rev-vdW-DF2 run on reaction Rh(Me-amd)(CO)2* → Rh(CO)2* + Me-amd* on Rh(111) precovered with 5.1 C2H5 per nm², 1.57 nm² cell, Me-amd: N,N'-dimethylacetamidinate (remark: this method missed its lab check on clean surfaces' barriers; a ligand is bound by another atom than usual; no saddle, and the path may rise further) finished: energy of the proposed path's top above the adsorbed reactant = 1.35 eV
optB88-vdW//rev-vdW-DF2 run on BH₃* decomposition to BH₂* and H* on the (111) face of iridium carrying 3.1 acetylacetonate groups per square nanometer, 1.61 nm² cell, acac: acetylacetonate (remark: the same calculation in rev-vdW-DF2 missed its lab check on clean surfaces' barriers; an adsorbed state may be short-lived; the layer has a lower arrangement that the search missed; the search may have missed a lower arrangement of the layer; no saddle was found on the path; further bonds break past the saddle; the top lies below the separated reactants or products) finished: energy of the proposed path's top above the adsorbed reactant = 0.11 eV